| formula | symmetry | theory | theoretical energy band gap [eV] |
|---|---|---|---|
| dolomite-type CdMgC2O6 | R-3 | OFR2 | 3.8 |